We ran HSE06 on an O vacancy in amorphous InGaZnO4 (168-atom sample no. 7, Fermi level at the conduction band minimum, against ½O2) (remark: a learned potential made the glass; not checked against measurements; corrected for the glass's own relaxation) and found that its combined formation (lowest) and long-range migration energy, E_f + Eb, in the +2 charge state is 3.34 eV.